Calculated properties

HSE06+D3(BJ) run on SO2 (Aea2) finished: calculated band gap = 4.09 eV
rev-vdW-DF2 run on TaMo4Se10 (P1) finished: formation energy = -0.71 eV per atom
DFT-r2SCAN run on InAl3PAs3 (No. 25) finished: transverse speed of sound in a polycrystal = 3.228 km/s, elastic Debye temperature = 373.3 K
DFT-r2SCAN run on Ba2La2O5 (No. 14), +0.75% biaxial strain parallel to (001) finished: longest distance from La to its first shell of neighbours = 2.638 Å, strain normal to the (001) plane = -0.638 %
DFT-r2SCAN run on CrCoGe (No. 194) finished: magnetic moment = 1.12 μB per atom
DFT-r2SCAN run on Cs2CdTiO4 (No. 82) finished: electron effective mass = 0.60 electron masses
AM05 run on NbRuFeIn (No. 216) finished: lowest optical phonon at the zone centre (negative if imaginary) = 176.2 cm⁻¹
HSE06+D3(BJ) run on C14H14N4O4 (No. 2), under 2 GPa finished: calculated band gap = 3.10 eV
MACE-MPA-0 (machine-learned potential) run on AuCuBi2O2Se2 (No. 115) finished: lowest optical phonon at the zone centre (negative if imaginary) = -44.09 cm⁻¹
DFT-r2SCAN run on SnPb2TeO4Br2 (Amm2), +1.2% biaxial strain in the (100) plane finished: hole mass (harmonic mean over directions) = 1.273 m_e, energy relative to the unstrained cell = 1.677 meV/atom, mean in-plane stress, positive in tension = 1.070 GPa
PET-MAD-S 1.6 (machine-learned potential) run on Zr3NiO (No. 63), (001) plane strained biaxially by -3%, remaining dimensions unchanged finished: energy relative to the unstrained cell = 32.51 meV/atom, mean in-plane stress, positive in tension = -11.43 GPa
DFT-r2SCAN run on Fe2CoCuB4 (No. 44) finished: calculated band gap = 0.00 eV
PET-MAD-S 1.6+D3(BJ) (machine-learned potential) run on C5H5NTe3 (P-1), at 3 GPa finished: volume = 12.7 Å³ per atom
DFT-r2SCAN run on Cd3SnSe3Te (Amm2), on the lattice of Pb3SnSe3Te finished: density of states within about 0.2 eV of the Fermi level = 0.069 states/eV per atom
EAM (force field) run on ZrPt7 (No. 225), [111] axis strained uniaxially by -1.5% finished: energy relative to the unstrained cell = 1.305 meV/atom, uniaxial stress, positive in tension = -1.802 GPa
DFT-r2SCAN run on Mn2Ru5RhGa4 (No. 8), +3% biaxial strain parallel to (010) (remark: not the ground state) finished: magnetic moment = 0.48 μB per atom
MACE-MPA-0 (machine-learned potential) run on orthorhombic MnCoSi, [010] axis strained uniaxially by +2% finished: energy relative to the unstrained cell = 1.732 meV/atom, uniaxial stress, positive in tension = 2.368 GPa
SevenNet-0 (machine-learned potential) run on TiMo5NiPt (Pmm2) finished: lowest optical phonon at the zone centre (negative if imaginary) = 84.03 cm⁻¹
MN15-L run on Pb2Zn2Se3Te (C2) finished: calculated band gap = 0.70 eV
HISS run on Na2Al2As3 (No. 14), +1.2% biaxial strain parallel to (010) finished: calculated band gap = 2.13 eV
DFT-HSE06 run on Ga3Al2AsNP3 (No. 20), +0.5% biaxial strain parallel to (001) finished: calculated smallest direct gap = 1.917 eV
DFT-r2SCAN run on Nb2AlW12 (No. 87) finished: density of states within about 0.4 eV of the Fermi level = 0.551 states/eV per atom
MACE-MPA-0+D3(BJ) (machine-learned potential) run on Cd2SO4 (P2/c) (remark: doubtful) finished: lowest optical phonon at the zone centre (negative if imaginary) = 20.05 cm⁻¹
SevenNet-l3i5 (machine-learned potential) run on Nb5Fe (C2/m) finished: formation energy = 0.03 eV per atom